Simulation summary

* HfO2/Ge(001) interface with a nearby oxygen vacancy, 2.3 Å into the amorphous HfO2 from interface 2, the lower (001) face of Ge against HfO2, at a site bonded to 3 Hf: HISS (remark: one site in one model; shallow levels aren't counted; a lower structure may be missing) stable charge across the gap of Ge 2 e
* interstitial H near the interface of GeO2 on Ge(110), 1.3 Å into the amorphous GeO2 from interface 2, bonded to 1 O at charge +1, bonded to 1 O at charge -1: DFT-HSE06 (remark: one site in one model; shallow levels aren't counted) stable charge across the gap of Ge 1 e